Calculated properties

compound, space group, case, method, remark, result
the reactant complex of the gas-phase abstraction GeH4 + O → GeH3 + OH, -, triplet, ωB97M-V//ωB97X-D3(BJ), not checked against measurements, "enthalpy minus the summed enthalpies of the isolated reactants, all at 298 K -2.0 kJ mol⁻¹"
alpha-quartz silicon(IV) oxide, "P3_221, no. 154", "fluorine–aluminum complex (F_i–Al_Si), net spin 1 μB at charge +1 and 0 μB at charge 0", DD-r2SCAN, the same atoms are lower as another defect; such values missed their lab check, "reorganization energy in charge state +1, from the optimized geometry of charge state 0 1.45 eV; Huang–Rhys factor on the q = +1 potential energy surface, starting from the q = 0 structure 28; ħΩ (charge +1, +1/0 configuration coordinate) 44 meV; reorganization energy in charge state 0, from the optimized geometry of charge state +1 1.80 eV; Huang–Rhys factor on the q = 0 potential energy surface, starting from the q = +1 structure 29; ħΩ (charge 0, +1/0 configuration coordinate) 55 meV"
bare monoclinic HfO2(-111) substrate, -, "ordered monolayer of the phosphonic acid C6H2F5O3P (R-PO(OH)2 → RPO3H* + H*, R = pentafluorophenyl, H* on a surface anion), 3.44 molecules per nm², 3 per cell", rev-vdW-DF2, this kind of calculation missed its lab check; such tilts were far too large, average inclination of the tails to the substrate normal 24.3 degrees
"aqueous conversion of [Cd(C2H7NO)(OH)(H2O)4]⁺ (octahedral, singlet, ligand bound by 1 amine N, protonated at alcohol O) to [Cd(C2H7NO)(OH)(H2O)]⁺ (tetrahedral, singlet, ligand bound by 1 alcohol OH and 1 amine N, protonated at coordinated alcohol O)", -, "balanced by liquid water; ligand, in any protonation state: ethanolamine", PBE0-D3(BJ)/SMD//B3LYP-D4 with no outer waters, not checked against measurements, Gibbs energy change under standard-state conditions at 25 °C -11.5 kJ mol⁻¹
Hf-O bond breaking by F⁻(aq) in HfO2 modeled as a Hf(OH)3-OHf(OH)3 cluster, -, "4 further explicit waters, etchant at 1 mol/L, a path on which the metal first binds the new group", ωB97M-V/C-PCM//B3LYP-D4, "this method missed its lab check; the change with temperature is unreliable; the metal has fewer neighbors than in many solids, so may react far more easily than its film; the metal may hold too few waters; ωB97M-V's barriers on metals are below measured ones; forms with a further bridge, which can be much lower, were left out", log10 of the Eyring rate constant per bond (s⁻¹) at 80 °C and 1 M etchant 4.2
LaF3(0001), -, "ligand transfer F* + SiI4 → I* + SiFI3, which hands I to a top La atom (originally bonded to 9 F), 1.33 nm² cell", RPBE//r2SCAN+rVV10, not checked against measurements, reactant adsorption energy before reaction (negative means binding) 0.38 eV
reaction MoH2Cp2* + H* → MoH2(Cp)* + CpH* on Mo(321) precovered with 10.8 H per nm², -, 1.67 nm² cell, optB88-vdW//rev-vdW-DF2, "the same calculation in rev-vdW-DF2 missed its lab check on clean surfaces' barriers; an adsorbate's ring lies on the surface, and has nearly left its metal; a lower path, on which other bonds change too, may exist; only an estimate, as no saddle converged", Ea relative to separately adsorbed reactants 1.86 eV
gaseous CoCp(vtms), -, name: (cyclopentadienyl)(vinyltrimethylsilane)cobalt, G0W0@ωB97X-D3(BJ)//ωB97X-D3(BJ), not checked against measurements, "binding energy of occupied level 25 counted down from the HOMO, degenerate levels counted once 13.6 eV; binding energy of occupied level 26 counted down from the HOMO, degenerate levels counted once 14.1 eV; binding energy of occupied level 27 counted down from the HOMO, degenerate levels counted once 14.5 eV; binding energy of occupied level 28 counted down from the HOMO, degenerate levels counted once 14.5 eV; binding energy of occupied level 29 counted down from the HOMO, degenerate levels counted once 15.0 eV; binding energy of occupied level 30 counted down from the HOMO, degenerate levels counted once 15.0 eV"